CrHfCN [Cm], Fe substituting for Cr, 1 in 8 by HSE (remark: doubtful: it includes the strain energy of another functional's geometry) -> substitution energy E_sub 2.2 eV